DFT results

Within r²SCAN+rVV10, HfCl4 adsorbed on a full inhibitor layer of hexanethiol (bound by HexSH + OH* → C6H13S* + H2O; 4.2 per nm²) on amorphous HfO2 with 6.7 OH/nm² (1.19 nm² supercell) (remark: one patch of a glass that a learned potential made; the adsorbed precursor has a lower state, perhaps behind a barrier) is found to have a shortest chlorine–hafnium distance, from the molecule to the surface of 2.77 Å, a shortest hafnium–oxygen distance, from the molecule to the surface of 2.05 Å, a precursor Hf height relative to the top of the undisturbed layer (highest heavy atom) of -7.3 Å and a Q_Bader(adsorbate) of -0.15 e.